First-principles data

orthorhombic Ca₃Au₅Zn₆ (No. 59) / r2SCAN / volume: 19.2 Å³/atom
monoclinic Li₃Mg₂SbO₆ (No. 12) / r2SCAN / volume: 9.5 Å³/atom